Calculated properties

## HfSnS4 (Pc, #7)
DFT (PBEsol) results
polycrystalline transverse sound velocity: 2.607 km s⁻¹
θD^el: 319.9 K